First-principles data

At the HSE level, a neutral Ti interstitial in Ba2TiSnO6 [Fm-3m] (40-atom cell) (remark: doubtful: a hybrid seldom loses a moment, so this one has probably kept a false state from its start) shows a calculated widest gap near the Fermi level of 1.486 eV, a calculated gap between filled and empty levels of 1.407 eV, a net spin moment of the cell of 0.000 μB and a largest spin moment on one atom of 0.673 μB.
According to r²SCAN, Ba2Zn2PAsO [Cm] has a lattice constant a of 12.14 Å, a lattice constant b of 4.077 Å and a lattice constant c of 7.426 Å.
According to r²SCAN+SOC, a (100) slab of AgAl3 [P4/nmm] (12.9 Å film) (remark: doubtful) has a density of states within about 0.2 eV of the Fermi level of 0.346 states/eV per atom.
At the vdW-DF2 level, a 2D slab of CaBi2S4 [R-3m] (2 layers) shows an electron affinity of 5.4 eV.
According to PET-OMat-S (machine-learned potential), Hf2Zr2Nb3N7 [C2/m] (remark: without LO-TO splitting) has a highest zone-center phonon frequency of 579 cm-1.
At the HISS+SOC level, a (11-20) slab of Sc4C2SSe [P-6m2] (6.9 Å film) (remark: doubtful: this k-mesh is coarse for a metal) shows an ionization energy of 4.8 eV.
According to mBEEF, a (010) slab of MgCdZnTe3 [Cm] (6.7 Å film) has an electron affinity of 3.5 eV.
According to DFT-LDA, a (010) slab of Y2BiSbO8 [Cmmm] (3.6 Å film) (remark: doubtful: it includes the strain energy of another functional's geometry) has a surface energy of 1.1 J/m2.